Simulation summary

[PBEsol on HSE06 geometries] Si, Cr_Si defect, charge -1, spin 3/2, about C3v symmetry, nucleus: Cr with 4 Si at 2.43 Å, part of the defect and with the most spin (remark: not checked against measurements): ⁵³Cr quadrupole coupling constant = 16.7 MHz